Simulation summary

## α-cristobalite SiO2(101) with 4.9 single silanols per nm², reaction O-AlMe2* → O-Al(CH2)* + CH4 (hydrogen transfer between ligands; following O-H* + AlMe3 → O-AlMe2* + CH4; the grafted Al is bonded to one O and one OH of the surface), 1.63 nm² cell
rev-vdW-DF2//r2SCAN+rVV10 results
remark: not checked against measurements; a lower path may exist; other bonds change too
barrier for the back reaction of the adsorbed products: 3.97 eV